Within HSE06 at r²SCAN's lattice, the (v_{Si}–N_{C}) defect complex in 4H-CSi [P6_3mc, No. 186] (4H polytype, charge -1, Cs symmetry) is found to have an average distance between the defect N atom and 3 neighboring Si atoms of 1.765 angstrom.
In on Si's site next to N on Si's site in diamond cubic Si [Fd-3m] (charge 0, C3v symmetry) was studied in RPBE at r²SCAN's lattice, where its average N–Si bond length (3 bonds of the defect N, 64-site supercell, single k-point) equals 1.931 angstrom.